| crystal | space group | case | method | remark | energy of formation [eV] |
|---|---|---|---|---|---|
| Pb$_5$S$_3$SeTe | Imm2, #44 | $\mathrm{V_{Pb}}^{0}$ defect (site 1 of 5), 30-atom cell, from the pure elements | r²SCAN+rVV10 | - | 2.25 |
| Ca2Cr3O8 | C2/m | neutral O vacancy (site 2 of 3), 26-atom cell, from the pure elements | r²SCAN+rVV10 | doubtful: it includes the strain energy of another functional's geometry | 3.29 |
| CdZn$_2$SeTe$_2$ | I$\bar{4}$m2, #119 | $\mathrm{V_{Zn}}^{0}$ defect, 30-atom cell, from the pure elements | PET-OMat-S (machine-learned potential) | - | 2.24 |
| InGa$_3$Al$_4$N$_8$ | P1, #1 | $\mathrm{In_{i}}^{0}$ defect, 32-atom cell, from the pure elements | PET-OMat-S (machine-learned potential) | - | 8.62 |
| Mg2Rh3In | Cmmm | neutral Mg-on-Rh antisite (next to 2 In and 6 Mg), 54-atom cell, from the pure elements | GGA-PBEsol | doubtful | 0.12 |
| HfPtPd$_2$Te$_8$ | P3m1, #156 | $\mathrm{Pd_{i}}^{0}$ defect, 36-atom cell, from the pure elements | r²SCAN | - | -0.11 |
| MgAu$_6$Zn$_5$ | C2/m, #12 | $\mathrm{C_{i}}^{0}$ defect, 24-atom cell, from the pure elements | optB88-vdW | doubtful: it includes the strain energy of another functional's geometry | 3.90 |
| MgZrGa$_6$ | P4/mmm, #123 | $\mathrm{V_{Mg}}^{0}$ defect, 32-atom cell, from the pure elements | PET-MAD-S 1.6 (machine-learned potential) | - | 0.20 |
| Nb$_3$WV$_2$C$_6$ | Pm, #6 | $\mathrm{Va_{C}}^{0}$ defect (site 6 of 6), 24-atom cell, from the pure elements | PET-OMAD-S (machine-learned potential) | - | -0.20 |
| PdCu$_2$ | I4/mmm, #139 | $\mathrm{Cu_{Pd}}^{0}$ defect, 27-atom cell, Pd-rich | r²SCAN | - | 0.60 |
| V$_2$Co$_2$Zn | P4/mbm, #127 | neutral antisite vanadium on the Zn sublattice, 30-atom cell, from the pure elements | GGA-PBEsol | - | 0.81 |
| TaMoS3Se | P-3m1 | neutral Se-on-S antisite (site 3 of 3), 36-atom cell, from the pure elements | r²SCAN+rVV10 | - | 0.62 |
| MoMnIr$_2$ | P4/mmm, #123 | $\mathrm{Mo_{Mn}}^{0}$ defect, 32-atom cell, from the pure elements | SevenNet-l3i5 (machine-learned potential) | - | -0.16 |
| AuSnSb$_2$ | I$\bar{4}$2d, #122 | $\mathrm{Au_{Sb}}^{0}$ defect, 32-atom cell, from the pure elements | LDA | doubtful: it includes the strain energy of another functional's geometry | 1.40 |
| Ta$_2$Ti$_3$C$_5$ | R$\bar{3}$m, #166 | $\mathrm{V_{Ti}}^{0}$ defect (site 2 of 2), 40-atom cell, from the pure elements | r²SCAN+SOC | doubtful: it includes the strain energy of another functional's geometry | 7.69 |
| Co4PtNi4 | I4/mmm | neutral Co vacancy, 27-atom cell, from the pure elements | r²SCAN+rVV10 | doubtful: it includes the strain energy of another functional's geometry | 1.79 |